Simulation summary

We ran DFT-HSE06 on orthorhombic Lu7Pd2Te2 (Imm2) (r2SCAN cell and atomic positions, with b > c > a) and found that its Sharvin conductance per unit area through the (001) plane is 0.133 ×10¹⁵ S/m², its Sharvin conductance per unit area through the (100) plane is 0.465 ×10¹⁵ S/m², its Sharvin conductance per unit area through the (010) plane is 0.0997 ×10¹⁵ S/m², its Sharvin conductance per unit area through the (110) plane is 0.451 ×10¹⁵ S/m², its Sharvin conductance per unit area through the (101) plane is 0.432 ×10¹⁵ S/m² and its Sharvin conductance per unit area through the (011) plane is 0.129 ×10¹⁵ S/m².